Simulation summary

compound & symmetry & method & volume [Å³ per atom] \\
\hline
NiFeSb2O8 & Cmmm & SevenNet-0 (machine-learned potential) & 11.5 \\